Simulation summary

Task: estimate the r2SCAN ΔSCF result for the Al-Mg pair (Al_Ga–Mg_Zn) in InGaZnO4 (indium gallium zinc oxide) in P2/m (Ga and Zn ordered in rows, charge 0, atom: O with 1 Al at 1.80 Å, 1 Mg at 1.97 Å, 1 Zn at 1.98 Å and 1 Ga at 2.19 Å, 1.8 Å from the defect) (remark: such values missed their lab check).
Answer: O 1s XPS chemical shift vs. the equivalent site in the defect-free crystal -0.16 eV, O 1s core-level binding energy shift relative to the average over O sites in the perfect crystal -0.09 eV, initial-state contribution to the O 1s core-level shift relative to the same site in the perfect crystal -0.55 eV and final-state relaxation contribution to the O 1s BE shift from the perfect-lattice value at the same site 0.39 eV